At the LDA level, Al3BiAsSb (P3m1) shows a compression modulus of 57 GPa. At the PBEsol level, InGa3As4 (P-4m2) shows a compression modulus of 63 GPa.